Compound  Symmetry  System  Theory  Result  expt.
NRuW  #129  uniaxially strained by -1.2% along [100]  vdW-DF-cx  density of states within about 0.2 eV of the Fermi level 0.710 states/eV per atom  -
FeNi  #221  -  SCAN  density of states within about 0.2 eV of the Fermi level 1.270 states/eV per atom; mean Fermi velocity 3.235 10⁵ m/s; spin polarisation near the Fermi level -77.71 %; largest spin moment on one atom 3.095 μB  Fe0.5Ni0.5 (alloy, Fm-3m): ordered moment = 2.6 μB (for Fe, neutron diffraction and magnetometry)